crystal & system & theory & remark & energy difference from the polar Pca2_1 phase, E − E(Pca2_1) [meV per formula unit] \\
\hline
non-polar orthorhombic Hf0.75Zr0.25O2 (space group Pbcn) & σ = 0, single SQS configuration, Hf24Zr8O64 & DFT-PBEsol & not checked against measurements & 74.2 \\
monoclinic P21/c phase of ZrO2 with 6.25 cat.% Sn and an uncompensated O-vacancy site fraction of 1.56% & σ = 0, single SQS configuration, Zr30Sn2O63 & DFT-PBEsol & not checked against measurements & -39.6 \\